First-principles data

Crystal & Space group & Case & Method & Remark & Electronic DOS in a window of about ±0.4 eV centered on the Fermi energy [states/eV per atom] \\
\hline
Hf$_2$TaS$_5$Te & P3m1, no. 156 & neutral point defect Hf$_\text{Ta}$, 36 atoms per supercell & rVV10 & doubtful & 0.346 \\